Relaxed structures from a DFT study of HfCp2Me2 adsorbed on β-Si3N4(0001) with 6.0 F and 6.0 NH per nm²

They can include metastable forms and reference structures, such as a clean host or a free molecule. Learned potentials proposed many of the starting structures, and made any amorphous part.

A slab (C12F9H43HfN60Si45), relaxed in r2SCAN+rVV10 with the first 60 atoms held:
170
Lattice="13.1581 0 0 -6.5791 11.3953 0 0 0 29" pbc="T T F"
H 10.907 0.976 5
H 6.859 1.361 5
H 1.971 1.461 5
H 4.328 4.775 5
H 0.28 5.159 5
H 8.55 5.26 5
H -2.251 8.573 5
H 6.859 8.957 5
H 1.971 9.058 5
H 4.546 1.866 5.36
H -0.657 2.727 5.36
H 9.268 3.005 5.359
H -2.033 5.664 5.36
H 5.922 6.525 5.36
H 2.689 6.803 5.359
H 4.546 9.463 5.36
H -0.657 10.323 5.36
H -3.89 10.602 5.359
N 8.772 0 6.197
Si 10.487 0.212 6.197
Si 7.731 1.379 6.197
Si 1.52 2.207 6.197
N -0.203 2.392 6.197
N 4.609 2.426 6.197
N 8.752 2.779 6.197
N 2.193 3.798 6.197
Si 3.908 4.011 6.197
Si 1.152 5.177 6.197
Si 8.099 6.006 6.197
N -1.97 6.225 6.197
N 6.376 6.191 6.197
N 2.173 6.577 6.197
N -4.386 7.597 6.197
Si -2.672 7.809 6.197
Si 7.731 8.975 6.197
Si 1.52 9.804 6.197
N -0.203 9.989 6.197
N 4.609 10.023 6.197
N -4.406 10.375 6.197
N 4.386 0 7.649
N 10.985 1.02 7.649
N 1.97 1.372 7.649
N 6.782 1.406 7.649
Si 5.059 1.591 7.649
Si -1.152 2.42 7.649
Si 9.251 3.586 7.649
N -2.193 3.799 7.649
N 4.406 4.818 7.649
N 0.203 5.205 7.649
N 8.549 5.171 7.649
Si -1.52 5.389 7.649
Si 5.427 6.218 7.649
Si 2.672 7.384 7.649
N 4.386 7.597 7.649
N -2.173 8.617 7.649
N 1.97 8.969 7.649
N 6.782 9.003 7.649
Si 5.059 9.188 7.649
Si -1.152 10.017 7.649
Si -3.908 11.183 7.649
Si 10.488 0.203 9.091
Si 7.74 1.385 9.091
Si 1.51 2.212 9.092
N -0.218 2.39 9.103
N 4.62 2.415 9.103
N 8.754 2.795 9.104
N 2.194 3.8 9.105
Si 3.911 4.001 9.093
Si 1.161 5.186 9.093
Si 8.088 6.008 9.094
N -1.956 6.214 9.105
N 6.36 6.185 9.106
N 2.177 6.594 9.103
N -4.386 7.596 9.104
Si -2.67 7.797 9.092
Si 7.738 8.98 9.092
Si 1.51 9.806 9.094
N -0.218 9.98 9.103
N 4.621 10.013 9.108
N -4.405 10.389 9.102
N 2.192 11.394 9.102
N 10.938 1.041 10.527
N 1.994 1.397 10.535
N 6.793 1.369 10.534
N 4.375 4.822 10.539
N 0.217 5.177 10.54
N 8.573 5.198 10.538
N -2.208 8.621 10.537
N 1.995 8.994 10.541
N 6.795 8.963 10.538
Si 5.076 1.581 10.564
Si -1.164 2.409 10.568
Si 9.243 3.602 10.57
Si -1.5 5.388 10.572
Si 5.418 6.203 10.576
Si 2.669 7.399 10.571
Si 5.078 9.189 10.577
Si -1.165 10.001 10.566
Si -3.915 11.198 10.567
N -2.193 3.802 10.674
N 4.388 7.599 10.674
N -2.195 11.39 10.662
N -0.14 2.354 11.941
N 4.607 2.48 11.938
N 8.682 2.745 11.944
N -1.963 6.297 11.949
N 2.129 6.532 11.945
N -0.146 9.959 11.94
N 4.631 10.119 11.947
N -4.466 10.338 11.942
Si 10.464 0.244 11.977
Si 7.726 1.349 11.979
Si 1.546 2.215 11.981
Si 3.892 4.011 11.979
Si 1.157 5.147 11.982
Si 8.121 6.013 11.985
N 6.435 6.152 11.953
Si -2.691 7.824 11.983
Si 7.735 8.944 11.977
Si 1.539 9.816 11.983
N 8.774 -0.001 12.132
N 2.197 3.793 12.134
N -4.383 7.593 12.138
H 4.646 1.964 12.808
H -0.61 2.571 12.811
H 9.129 3.022 12.809
H -1.95 5.766 12.811
H 5.96 6.347 12.829
H 2.673 6.721 12.78
H 4.832 9.699 12.846
H -0.614 10.198 12.805
H -4.035 10.63 12.81
F 10.916 1.116 13.23
F 6.77 1.323 13.256
F 2.039 1.391 13.254
F 4.375 4.819 13.258
F 0.201 5.132 13.26
F 8.623 5.196 13.259
F -2.23 8.665 13.258
F 6.779 8.932 13.256
F 1.988 9.001 13.276
H 4.143 8.055 13.826
C 4.166 7.41 14.689
H 2.024 6.835 14.927
H 3.776 10.466 14.87
H 5.456 10.047 15.226
C 3.045 6.777 15.274
H 6.304 7.47 15.298
C 5.306 7.09 15.46
C 4.477 10.233 15.68
H 0.725 8.647 16.08
H 4.557 11.144 16.284
C 3.501 6.06 16.41
C 4.895 6.254 16.518
H 1.88 11.027 16.502
Hf 3.759 8.501 16.907
C 1.304 8.925 16.948
H 2.89 5.46 17.067
C 1.9 10.185 17.176
H 5.531 5.859 17.295
H 6.359 8.418 17.979
C 1.586 8.101 18.067
H 1.256 7.083 18.204
C 2.562 10.136 18.422
C 5.378 8.531 18.453
H 3.148 10.929 18.859
C 2.362 8.852 18.977
H 5.377 9.483 18.994
H 5.301 7.74 19.207
H 2.758 8.501 19.917

A slab (C12F9H43HfN60Si45), relaxed in r2SCAN+rVV10 with the first 60 atoms held:
170
Lattice="13.1581 0 0 -6.5791 11.3953 0 0 0 29" pbc="T T F"
H 10.907 0.976 5
H 6.859 1.361 5
H 1.971 1.461 5
H 4.328 4.775 5
H 0.28 5.159 5
H 8.55 5.26 5
H -2.251 8.573 5
H 6.859 8.957 5
H 1.971 9.058 5
H 4.546 1.866 5.36
H -0.657 2.727 5.36
H 9.268 3.005 5.359
H -2.033 5.664 5.36
H 5.922 6.525 5.36
H 2.689 6.803 5.359
H 4.546 9.463 5.36
H -0.657 10.323 5.36
H -3.89 10.602 5.359
N 8.772 0 6.197
Si 10.487 0.212 6.197
Si 7.731 1.379 6.197
Si 1.52 2.207 6.197
N -0.203 2.392 6.197
N 4.609 2.426 6.197
N 8.752 2.779 6.197
N 2.193 3.798 6.197
Si 3.908 4.011 6.197
Si 1.152 5.177 6.197
Si 8.099 6.006 6.197
N -1.97 6.225 6.197
N 6.376 6.191 6.197
N 2.173 6.577 6.197
N -4.386 7.597 6.197
Si -2.672 7.809 6.197
Si 7.731 8.975 6.197
Si 1.52 9.804 6.197
N -0.203 9.989 6.197
N 4.609 10.023 6.197
N -4.406 10.375 6.197
N 4.386 0 7.649
N 10.985 1.02 7.649
N 1.97 1.372 7.649
N 6.782 1.406 7.649
Si 5.059 1.591 7.649
Si -1.152 2.42 7.649
Si 9.251 3.586 7.649
N -2.193 3.799 7.649
N 4.406 4.818 7.649
N 0.203 5.205 7.649
N 8.549 5.171 7.649
Si -1.52 5.389 7.649
Si 5.427 6.218 7.649
Si 2.672 7.384 7.649
N 4.386 7.597 7.649
N -2.173 8.617 7.649
N 1.97 8.969 7.649
N 6.782 9.003 7.649
Si 5.059 9.188 7.649
Si -1.152 10.017 7.649
Si -3.908 11.183 7.649
Si 10.488 0.203 9.091
Si 7.739 1.385 9.091
Si 1.51 2.212 9.092
N -0.217 2.39 9.103
N 4.62 2.415 9.103
N 8.753 2.795 9.104
N 2.194 3.8 9.105
Si 3.911 4.001 9.093
Si 1.161 5.186 9.093
Si 8.088 6.009 9.094
N -1.956 6.214 9.105
N 6.36 6.186 9.106
N 2.177 6.594 9.103
N -4.386 7.596 9.104
Si -2.67 7.798 9.092
Si 7.738 8.98 9.092
Si 1.51 9.806 9.093
N -0.218 9.98 9.103
N 4.621 10.013 9.108
N -4.405 10.389 9.103
N 2.192 11.394 9.103
N 10.939 1.04 10.526
N 1.995 1.397 10.535
N 6.793 1.368 10.534
N 4.375 4.822 10.539
N 0.217 5.177 10.54
N 8.574 5.198 10.538
N -2.208 8.621 10.537
N 1.995 8.994 10.54
N 6.795 8.963 10.538
Si 5.076 1.581 10.565
Si -1.163 2.409 10.568
Si 9.243 3.602 10.57
Si -1.501 5.388 10.572
Si 5.418 6.204 10.576
Si 2.669 7.4 10.57
Si 5.079 9.19 10.577
Si -1.165 10.001 10.567
Si -3.916 11.197 10.568
N -2.193 3.801 10.674
N 4.388 7.599 10.677
N -2.195 11.39 10.664
N -0.139 2.355 11.941
N 4.609 2.482 11.94
N 8.681 2.745 11.944
N -1.963 6.297 11.949
N 2.128 6.533 11.944
N -0.145 9.958 11.941
N 4.631 10.12 11.947
N -4.468 10.338 11.944
Si 10.465 0.245 11.976
Si 7.726 1.349 11.979
Si 1.547 2.215 11.981
Si 3.892 4.012 11.98
Si 1.157 5.146 11.981
Si 8.122 6.013 11.985
N 6.436 6.151 11.953
Si -2.691 7.824 11.983
Si 7.733 8.943 11.979
Si 1.541 9.816 11.982
N 8.774 -0.001 12.134
N 2.198 3.793 12.135
N -4.383 7.593 12.138
H 4.647 1.965 12.809
H -0.61 2.57 12.811
H 9.131 3.021 12.809
H -1.953 5.766 12.811
H 5.962 6.347 12.829
H 2.671 6.723 12.778
H 4.808 9.687 12.845
H -0.612 10.201 12.806
H -4.035 10.63 12.811
F 10.915 1.128 13.223
F 6.771 1.322 13.257
F 2.039 1.392 13.254
F 4.374 4.825 13.257
F 0.202 5.133 13.261
F 8.626 5.196 13.258
F -2.23 8.665 13.258
F 6.775 8.927 13.257
F 1.995 8.997 13.271
H 4.166 7.968 13.839
C 4.154 7.384 14.746
H 3.753 10.459 14.743
H 2.022 6.741 14.903
H 5.409 10.077 15.238
C 3.022 6.75 15.308
H 6.248 7.565 15.468
C 5.255 7.162 15.602
C 4.398 10.277 15.61
H 0.618 8.571 15.769
H 1.674 11.017 16.034
H 4.425 11.219 16.168
C 3.43 6.136 16.519
C 1.113 8.954 16.648
C 4.809 6.389 16.694
C 1.657 10.249 16.792
Hf 3.576 8.609 16.858
H 2.801 5.563 17.182
H 5.41 6.075 17.533
C 1.323 8.256 17.866
H 1.01 7.245 18.079
C 2.212 10.349 18.087
H 6.056 8.641 18.184
H 2.739 11.202 18.485
C 5.031 8.758 18.552
C 1.999 9.122 18.753
H 4.962 9.738 19.036
H 4.892 8.008 19.34
H 2.325 8.88 19.753
